{"compound": "AuCo3Th2", "space_group": "P-6m2", "method": "GGA-PBEsol", "formation enthalpy [eV atom⁻¹]": -0.20}
{"compound": "Mg2SSe5Zn4", "space_group": "P3m1", "method": "GGA-PBE", "formation enthalpy [eV atom⁻¹]": -0.89}
{"compound": "IrRuSe4", "space_group": "P21/c", "method": "DFT-LDA", "remark": "doubtful: it includes the strain energy of another functional's geometry", "formation enthalpy [eV atom⁻¹]": -0.41}
{"compound": "SnGeSe4", "space_group": "C2/m", "method": "r²SCAN", "remark": "doubtful: it includes the strain energy of another functional's geometry", "formation enthalpy [eV atom⁻¹]": -0.26}
{"compound": "CoFeNiPt", "space_group": "Pmmm", "method": "PET-OMat-S (machine-learned potential)", "formation enthalpy [eV atom⁻¹]": -0.15}
{"compound": "HfSe8SnZr2", "space_group": "C2/m", "method": "PBE+D3(BJ)", "formation enthalpy [eV atom⁻¹]": -1.07}
{"compound": "Mo3ReS8", "space_group": "Pmm2", "method": "DFT-LDA", "remark": "doubtful: it includes the strain energy of another functional's geometry", "formation enthalpy [eV atom⁻¹]": -0.94}
{"compound": "ordered LiZnAs0.25P0.75", "space_group": "P-43m", "method": "PET-OMAD-S (machine-learned potential)", "formation enthalpy [eV atom⁻¹]": -0.54}
{"compound": "B20 AlPd", "method": "GGA-PBE", "formation enthalpy [eV atom⁻¹]": -0.90, "measured": "AlPd (phase not stated): formation enthalpy -185 kJ/mol"}
{"compound": "ordered W0.5Mo0.5SSe", "space_group": "Cm", "system": "two-dimensional structure, 1 monolayer", "method": "PET-OMat-S+D3(BJ) (machine-learned potential)", "formation enthalpy [eV atom⁻¹]": -0.70}
{"compound": "zinc silicon nitride", "space_group": "R-3m", "method": "MACE-MPA-0 (machine-learned potential)", "formation enthalpy [eV atom⁻¹]": -0.34}
{"compound": "MoSSe", "space_group": "Cm", "method": "DFT-LDA", "remark": "doubtful: it includes the strain energy of another functional's geometry", "formation enthalpy [eV atom⁻¹]": -0.90}
{"compound": "SrH2", "space_group": "Fm-3m", "method": "PET-MAD-S 1.6 (machine-learned potential)", "formation enthalpy [eV atom⁻¹]": -0.65, "measured": "SrH2 (orthorhombic, Pnma): formation enthalpy -176.8 kJ/mol"}
{"compound": "Bi2FeAlO6", "space_group": "R3", "method": "LAK", "remark": "doubtful: it includes the strain energy of another functional's geometry", "formation enthalpy [eV atom⁻¹]": -1.95}
{"compound": "Cd2MgZnS3Te", "space_group": "Pm", "method": "AM05", "remark": "doubtful: it includes the strain energy of another functional's geometry", "formation enthalpy [eV atom⁻¹]": -0.71}
{"compound": "Hf2SSe2Te", "space_group": "Pm", "system": "sheet, 1 layer", "method": "PBE+D3(BJ)", "formation enthalpy [eV atom⁻¹]": -1.18}